With DFT-PBE, we obtain for W substituting for Ta in Hf2TaNbN4 [P3m1] (1 in 4) a substitution energy E_sub of 2.01 eV.
Calculations on Cu substituting for Na in KNa2BN2 [I4/mmm] (1 in 10) with DFT (r2SCAN) yield a substitution energy E_sub of 1.40 eV.
With MACE-MPA-0 (machine-learned potential), we obtain for Ta at the Ca position in CaMgSi (calcium magnesium silicide) [Pnma] (1 out of 8) a substitution energy E_sub of 2.47 eV.
With DFT (LDA), we obtain for Hf substituting for Nb in Ta3NbC4 [Pm-3m] (1 in 4) (remark: doubtful: it includes the strain energy of another functional's geometry) a substitution energy E_sub of -0.85 eV.
With DFT-PBEsol, we obtain for Cu substituting for Co in CoAl6 [I4/mmm] (1 in 5) a substitution energy E_sub of 0.89 eV.
With MACE-MPA-0 (machine-learned potential), we obtain for C at the N position in ScAlN2 [R-3m] (1 out of 14) a substitution energy E_sub of 3.30 eV.
With r²SCAN+D3(BJ), we obtain for As substituting for Se (site 3 of 3) in Ta2SSe3 [P3m1] (1 in 12) a substitution energy E_sub of 1.74 eV.
Calculations on N at the O position (next to 2 Ga) in InGaO3 [R32] (1 out of 24) with PBE+D4 (remark: doubtful: it includes the strain energy of another functional's geometry) yield a substitution energy E_sub of 4.59 eV.
With PBE+D3(BJ), we obtain for Sc substituting for Hf in HfSe2 [P-3m1] (under -1.5% of biaxial strain in the (0001) plane, 1 in 9) a substitution energy E_sub of -0.08 eV.
Calculations on N at the O position in MgO (magnesia) (1 out of 16) with DFT-PBEsol yield a substitution energy E_sub of 6.06 eV.
With PET-MAD-S 1.6 (machine-learned potential), we obtain for Ge at the As position in SrPtAs [P6_3/mmc] (1 out of 8) a substitution energy E_sub of 0.54 eV.
Calculations on Ge substituting for Si (site 1 of 4) in ZrTi2PtSi4 [Pm] (1 in 16) with PET-OMAD-S (machine-learned potential) yield a substitution energy E_sub of 0.62 eV.
With DFT (r2SCAN), we obtain for Cd at the Al position in Rh3Al [P6_3/mmc] (1 out of 6) (remark: doubtful) a substitution energy E_sub of 2.39 eV.
With DFT (LDA), we obtain for Hg substituting for Ga (site 3 of 3) in Ga3AlO6 [R3] (1 in 12) (remark: doubtful: it includes the strain energy of another functional's geometry) a substitution energy E_sub of 6.30 eV.
Calculations on Sb at the Sn position in shandite Co3InSnS2 (1 out of 4) with DFT-PBE yield a substitution energy E_sub of 0.34 eV.
Calculations on Ge at the Al position in cubic aluminium phosphide (1 out of 16) with DFT (r2SCAN) (remark: doubtful: it includes the strain energy of another functional's geometry) yield a substitution energy E_sub of 2.42 eV.
Calculations on Ru substituting for Al in B2 CoAl [Pm-3m] (1 in 16) with PET-OMat-S (machine-learned potential) yield a substitution energy E_sub of 2.36 eV.
With r²SCAN+SOC, we obtain for Pb substituting for Mg in Mg3Sc [Pm-3m] (1 in 24) (remark: doubtful: it includes the strain energy of another functional's geometry) a substitution energy E_sub of -1.09 eV.
Calculations on Cu substituting for Pd in PdS2 [Pbca] (1 in 8) with PBE+D3(BJ) yield a substitution energy E_sub of 0.61 eV.
Calculations on Sb at the Mo position in TaMoS2Se2 [P-6m2] ((0001) biaxial strain ε∥ = -3% (ordered-cell indexing), 1 of 4 sublattice sites) with r²SCAN+rVV10 (remark: doubtful: it includes the strain energy of another functional's geometry) yield a substitution energy E_sub of 5.98 eV.
With r²SCAN+SOC, we obtain for Cd at the Au position (site 1 of 3) in Au5CuSn6 [C2/m] (1 out of 15) (remark: doubtful: it includes the strain energy of another functional's geometry) a substitution energy E_sub of 0.60 eV.
With DFT (LDA), we obtain for Ta at the Zr position in ZrNbO4 [P-4m2] (1 out of 4) (remark: doubtful: it includes the strain energy of another functional's geometry) a substitution energy E_sub of 2.93 eV.
With DFT-PBEsol, we obtain for Cu at the Li position in NaLiHg [P-6m2] (1 out of 12) (remark: doubtful: it includes the strain energy of another functional's geometry) a substitution energy E_sub of 0.71 eV.
With DFT (LDA), we obtain for Sn at the Bi position in Au4PbBi [I-4m2] ((001)-oriented, in-plane biaxial strain of -0.8%, 1 of 4 sites doped) (remark: doubtful: it includes the strain energy of another functional's geometry) a substitution energy E_sub of 0.15 eV.